Simulation summary

* BaAl2Si2 (I4/mmm), r2SCAN-relaxed structure: GGA-PBEsol specific Sharvin conductance, (001) plane 0.205 ×10¹⁵ S/m², specific Sharvin conductance, (100) plane 0.233 ×10¹⁵ S/m², specific Sharvin conductance, (110) plane 0.242 ×10¹⁵ S/m², specific Sharvin conductance, (101) plane 0.234 ×10¹⁵ S/m², specific Sharvin conductance, (111) plane 0.244 ×10¹⁵ S/m²
* Ru2Si (Pnma): GGA-PBEsol (remark: not checked against measurements) specific Sharvin conductance, (111) plane 0.633 ×10¹⁵ S/m², direction-averaged specific Sharvin conductance 0.604 ×10¹⁵ S/m²
* AuSn2 (Pbca), r2SCAN structure, axes a < b < c: LAK specific Sharvin conductance, (001) plane 0.214 ×10¹⁵ S/m², specific Sharvin conductance, (100) plane 0.271 ×10¹⁵ S/m², specific Sharvin conductance, (010) plane 0.265 ×10¹⁵ S/m², specific Sharvin conductance, (110) plane 0.271 ×10¹⁵ S/m², specific Sharvin conductance, (101) plane 0.264 ×10¹⁵ S/m², specific Sharvin conductance, (011) plane 0.254 ×10¹⁵ S/m²
* Y2B3C2 (Cmmm), DFT-r2SCAN optimised structure, a0 < c0 < b0: GGA-PBEsol specific Sharvin conductance, (111) plane 0.523 ×10¹⁵ S/m²
* Li2PtIn (F-43m), r2SCAN-relaxed structure: r2SCAN + SOC specific Sharvin conductance, (001) plane 0.792 ×10¹⁵ S/m², specific Sharvin conductance, (110) plane 0.759 ×10¹⁵ S/m², specific Sharvin conductance, (111) plane 0.769 ×10¹⁵ S/m²
* LaOsSi3 (I4mm), r2SCAN-relaxed structure: HSE specific Sharvin conductance, (001) plane 0.512 ×10¹⁵ S/m², specific Sharvin conductance, (100) plane 0.359 ×10¹⁵ S/m², specific Sharvin conductance, (110) plane 0.344 ×10¹⁵ S/m², specific Sharvin conductance, (101) plane 0.391 ×10¹⁵ S/m², specific Sharvin conductance, (111) plane 0.364 ×10¹⁵ S/m²
* PtBi2 (P31m), r2SCAN structure: r²SCAN (remark: without dispersion, so weakly bound layers or chains may lie too far apart) specific Sharvin conductance, (0001) plane 0.271 ×10¹⁵ S/m², specific Sharvin conductance, (10-10) plane 0.232 ×10¹⁵ S/m², specific Sharvin conductance, (11-20) plane 0.238 ×10¹⁵ S/m², specific Sharvin conductance, (10-11) plane 0.266 ×10¹⁵ S/m²
* ZrTi2O (Cmmm), r2SCAN-relaxed structure, c < a < b: LAK specific Sharvin conductance, (001) plane 0.359 ×10¹⁵ S/m², specific Sharvin conductance, (100) plane 0.588 ×10¹⁵ S/m², specific Sharvin conductance, (010) plane 0.507 ×10¹⁵ S/m², specific Sharvin conductance, (110) plane 0.570 ×10¹⁵ S/m², specific Sharvin conductance, (101) plane 0.465 ×10¹⁵ S/m², specific Sharvin conductance, (011) plane 0.394 ×10¹⁵ S/m²
* In3S4 (Fd-3m), r2SCAN-relaxed structure: LAK specific Sharvin conductance, (001) plane 0.296 ×10¹⁵ S/m², specific Sharvin conductance, (110) plane 0.317 ×10¹⁵ S/m², specific Sharvin conductance, (111) plane 0.326 ×10¹⁵ S/m²
* Lu5Ge3 (P63/mcm), r2SCAN structure: LAK specific Sharvin conductance, (0001) plane 0.225 ×10¹⁵ S/m², specific Sharvin conductance, (10-10) plane 0.182 ×10¹⁵ S/m², specific Sharvin conductance, (11-20) plane 0.183 ×10¹⁵ S/m², specific Sharvin conductance, (10-11) plane 0.214 ×10¹⁵ S/m²
* La2MgCu2 (P4/mbm), r2SCAN structure: HSE specific Sharvin conductance, (001) plane 0.440 ×10¹⁵ S/m², specific Sharvin conductance, (100) plane 0.455 ×10¹⁵ S/m², specific Sharvin conductance, (110) plane 0.442 ×10¹⁵ S/m², specific Sharvin conductance, (101) plane 0.453 ×10¹⁵ S/m², specific Sharvin conductance, (111) plane 0.455 ×10¹⁵ S/m²
* LuNiC2 (Amm2), structure optimized with r2SCAN, axes chosen so that c > b > a: LAK (remark: the lattice has imaginary phonons at 295 K in one or more functionals) specific Sharvin conductance, (111) plane 0.432 ×10¹⁵ S/m²